First-principles data

the +1 charge state of ClV with tin atoms in one side and one back position in 3C-SiC strained by (−2, +2, −2)% was studied in r²SCAN hyperfine tensor, where its carbon-13 dipolar hyperfine constant b at the C1 site equals 18.8 MHz.